Computed values

Formula & Symmetry & System & Functional & Remark & ΔH$_f$ [eV atom⁻¹] \\
\hline
Co2NiIrAl4 & Pmm2 & - & LDA & doubtful: it includes the strain energy of another functional's geometry & -0.74 \\
ZrAgGa & P6$_3$/mmc, #194 & - & r²SCAN & - & -0.33 \\
CuHg2GaSe3S & Cm & Cm order with 50% unlike pairs & MACE-MPA-0 (machine-learned potential) & - & -0.34 \\
AgCu$_2$AsTe$_4$ & I$\bar{4}$2m, #121 & - & PET-MAD-S 1.6 (machine-learned potential) & - & -0.06 \\